We ran ωB97M-V//ωB97X-D3(BJ) on gaseous SnCl3(NCO) (name: trichloro(isocyanato)tin) and found that its ΔE for cation relaxation from the neutral equilibrium structure is -0.61 eV and its change in anion energy upon geometry optimization from the neutral structure is -1.35 eV.
We ran ωB97M-V//ωB97X-D3(BJ) on gaseous CClI2 (name: chlorodiiodomethyl radical) and found that its ΔE for cation relaxation from the neutral equilibrium structure is -0.16 eV and its change in anion energy upon geometry optimization from the neutral structure is -1.05 eV.
We ran ωB97M-V//ωB97X-D3(BJ) on gaseous YCp2 (name: bis(cyclopentadienyl)yttrium) and found that its ΔE for cation relaxation from the neutral equilibrium structure is -0.04 eV.
We ran ωB97M-V//ωB97X-D3(BJ) on gaseous NiCl2(NHMe2) (name: dichloro(dimethylamine)nickel) (remark: a ground state's spin is unsure; spin-contaminated) and found that its E_cation(relaxed, weakly bound fragments) − E_cation(neutral geometry) is -0.39 eV.
We ran ωB97M-V//ωB97X-D3(BJ) on gaseous Bi(NMe2) (name: (dimethylamido)bismuth) (remark: a ground state's spin is unsure; spin-contaminated) and found that its ΔE for cation relaxation from the neutral equilibrium structure is -0.23 eV.
We ran ωB97M-V//ωB97X-D3(BJ) on gaseous GeEtCl3 (name: trichloro(ethyl)germane) and found that its ΔE for cation relaxation from the neutral equilibrium structure is -0.81 eV.
When gaseous NbFCl (name: chlorofluoroniobium) is calculated with ωB97M-V//ωB97X-D3(BJ), the ΔE for cation relaxation from the neutral equilibrium structure is -0.15 eV.
When gaseous VMe3 (name: trimethylvanadium) is calculated with ωB97M-V//ωB97X-D3(BJ), the energy change of the cation on relaxation from the neutral geometry (with rearrangement) is -1.74 eV and the change in anion energy upon geometry optimization from the neutral structure is -0.29 eV.
When gaseous Ta(SiMe3)F4 (name: tetrafluoro(trimethylsilyl)tantalum) is calculated with ωB97M-V//ωB97X-D3(BJ), the energy change of the cation on relaxation from the neutral geometry (with rearrangement) is -2.07 eV and the change in anion energy upon geometry optimization from the neutral structure is -0.70 eV.
When gaseous WCp2H2 (name: bis(cyclopentadienyl)dihydridotungsten) is calculated with ωB97M-V//ωB97X-D3(BJ), the ΔE for cation relaxation from the neutral equilibrium structure is -0.18 eV.
When gaseous GeF4(thf) (name: tetrafluoro(tetrahydrofuran)germanium) is calculated with ωB97M-V//ωB97X-D3(BJ), the E_cation(relaxed, weakly bound fragments) − E_cation(neutral geometry) is -1.49 eV.
We ran ωB97M-V//ωB97X-D3(BJ) on gaseous Hf(MeCp)2Me (name: methylbis(methylcyclopentadienyl)hafnium) and found that its ΔE for cation relaxation from the neutral equilibrium structure is -0.06 eV.
When gaseous Ag(PH3) (name: (phosphine)silver) is calculated with ωB97M-V//ωB97X-D3(BJ), the ΔE for cation relaxation from the neutral equilibrium structure is -0.10 eV and the E⁻(R_anion) − E⁻(R_neutral) for an anion made of weakly interacting fragments is -0.61 eV.
When gaseous SnCl2(OiPr) (name: dichloro(isopropoxo)tin) is calculated with ωB97M-V//ωB97X-D3(BJ) (remark: the ion is at best metastable), the ΔE for cation relaxation from the neutral equilibrium structure is -1.00 eV.
We ran ωB97M-V//ωB97X-D3(BJ) on gaseous SnMe3(SiMe3) (name: trimethyl(trimethylsilyl)tin) and found that its ΔE for cation relaxation from the neutral equilibrium structure is -0.82 eV.
We ran ωB97M-V//ωB97X-D3(BJ) on gaseous Ag(O2CH) (name: (formato)silver) and found that its ΔE for cation relaxation from the neutral equilibrium structure is -0.35 eV and its change in anion energy upon geometry optimization from the neutral structure is -0.14 eV.